First-principles data

DFT (r2SCAN) gives Hf₃Pd₄P₃ (101) (space group Pnma) (Pd (out of PdP) termination above Hf, Pd, P (out of PdP) and PdP) a tensile surface stress averaged over directions of 2.3 N/m.
r²SCAN+rVV10 predicts that Fe2Nb5VSe20 (space group Pm) has a layer thickness between outermost nuclei of 7.72 Å, a layer strain when freed of -0.5 %, a layer spacing in the crystal of 8.31 Å and a shortest contact between layers of 3.13 Å.
DFT (r2SCAN) predicts that the (100) surface of CaPtSi (space group P213) (ending in Si over Ca) has an outer atoms move out from slab middle (Si) of -0.01 Å.
r²SCAN with HSE06 band edges gives O-site C in Zr₂ON₂ (space group P1) (site 1a at 0.29 0.3 0.82, in the growth that favours it most) (remark: further charges may be stable) a formation energy with Fermi level at valence band top (charge -2) of 6.67 eV.